Calculated properties

1. near-interface N vacancy in SiO2/Si3N4, 3.6 Å into the amorphous Si3N4 from interface 2, at a site bonded to 3 Si, Fermi level at the VBM of amorphous Si3N4, against N2 molecules: HISS (remark: one site in one model; not converged with the cell's size; not checked against measurements) formation energy (charge +1) 2.45 eV
2. amorphous SiO2 with 4.1 OH per nm², Hf atom (in C9H24HfN3; bonded to 3 N, and to O of the surface) of the adsorbed product of the step O-H* + Hf(NEtMe)4 → O-Hf(NEtMe)3* + HNEtMe, coverage 0.69 per nm²: HSE06 ΔSCF on r²SCAN+rVV10 geometries (remark: its lab check passed, but had no case like this; one small patch, and a learned potential made the glass; the surface is metastable, as it has a lower form; its calibration, in a metal, may not carry over; the product may have lower forms; less sure for a transition metal in a compound) core-level Hf 4f7/2 binding energy (from the vacuum level of the adsorbate-free surface, calibrated to one measured line) 21.20 eV
3. an extra Sb atom in hydrogenated amorphous silicon carbonitride (SiCN:H) with 39% H, charge +2, Fermi level at mid-gap, mean over cells' lowest sites: r²SCAN (remark: not checked against measurements; the glass is a bond-switching model) solution energy (against bulk Sb) 4.51 eV, solution energy (against a free Sb atom) 1.97 eV
4. CH3CH2CH2CH2* → CH3CH2CH2CH* + H* on Ir(111): optB88-vdW//rev-vdW-DF2 (remark: not checked against measurements) reaction energy (each species adsorbed separately) -0.08 eV
5. Al2O3, O PKA, corundum structure, bonded to 4 Al, 190-atom cell at 0 K, kicked about 3° off the line of one of its bonds, towards that neighbour, 3° from pointing at a bonded neighbour, 120° from the c axis, on a line that passes 0.1 Å from the Al atom 1.9 Å ahead, one trajectory after a recoil of 42.8 eV: r²SCAN molecular dynamics distance of the struck atom from its site (at 27.92 fs) 0.89 Å, distance of the struck atom from its site (at 42.41 fs) 1.07 Å, distance of the struck atom from its site (at 63.46 fs) 0.50 Å, distance of the struck atom from its site (at 92.73 fs) 0.16 Å, distance of the struck atom from its site (at 139.77 fs) 0.21 Å, distance of the struck atom from its site (at 209.9 fs) 0.13 Å
6. the reaction Ru(dmbd)(CO)2* → Ru(dmbd)(CO)* + CO* on Ru(10-15), dmbd: 2,3-dimethylbutadiene: harmonic transition-state theory on optB88-vdW//rev-vdW-DF2 (remark: the same calculation in rev-vdW-DF2 missed its lab check on barriers; a bond is so stretched that an adsorbate may be little more than its pieces; the barrier may be far too high, as the path may not begin at the reactant's lowest pose; the path may not begin at the reactant's pose) log10 of the forward rate constant in s⁻¹ (200 °C) 7.1, log10 of the forward rate constant in s⁻¹ (300 °C) 8.0, log10 of the forward rate constant in s⁻¹ (400 °C) 8.7
7. ZnO, carbon substituting for zinc: DD-RSH-CAM + a hydrogenic model with r²SCAN's band mass (remark: the host's gap may be too wide) transition level above valence band (+2/+1) 3.81 eV, transition level below conduction band (+2/+1) 0.13 eV, transition level above valence band (+1/0) 3.91 eV, transition level below conduction band (+1/0) 0.03 eV
8. substrate-free GeO2 film (tetragonal rutile, P42/mnm) with (110) orientation and 4 layers of cations, 2×1 cell, with 1 H2O taken up on each face per 36 Å² cell: one-shot HSE06 on r²SCAN+rVV10 orbitals and geometries (remark: not checked against measurements; sensitive to the arrangement of H; the k-mesh can miss a band edge) electron affinity (from the bulk band edge, mean of both faces) 4.59 eV